- Hf$_{4}$BN$_{2}$ (Cmcm): HISS electronic density of states near the Fermi level (within about 0.4 eV) 0.226 states/eV per atom
- K4Sc2In2PO7 (P1), middle pair: PBEsol pairwise interaction energy ΔE$_{int}$ (positive = repulsive) -2.649 eV